Simulation summary

GaAlBP₃ in P3m1, at 16 GPa / DFT-HSE06 / computed smallest direct gap: 2.361 eV
YNi₂Ga in P6₃/mmc / DFT-PBEsol / density of states within about 0.2 eV of the Fermi level: 0.580 states/eV per atom / shear modulus (Hill average): 47.65 GPa / Young's modulus (Hill average): 123.9 GPa / elastic constant C11: 209.0 GPa / elastic constant C12: 99.59 GPa / elastic constant C13: 58.39 GPa